{"formula": "Zn2SrSb2", "sg": "#164", "case": "point defect O_{Sb}", "xc": "HSE06 hybrid DFT", "E(0/-) - E_VBM [eV]": 0.01, "E_CBM - E(0/-) [eV]": 0.36}
{"formula": "RhLa2SrO6", "sg": "#14", "case": "(010) facet, terminated by O over O and LaO, from the bulk band edges", "xc": "HSE06 hybrid DFT", "ionization energy [eV]": 5.18}
{"formula": "Bi2Pt4Ti3Sb2", "sg": "#121", "case": "(101) facet, terminated by Bi over Pt, from the bulk band edges", "xc": "r2SCAN meta-GGA", "ionization energy [eV]": 4.51}
{"formula": "Y3Ru0.75Rh0.25", "sg": "#62", "case": "configurationally random alloy", "xc": "r2SCAN meta-GGA", "formation energy from the elements [eV/atom]": -0.35}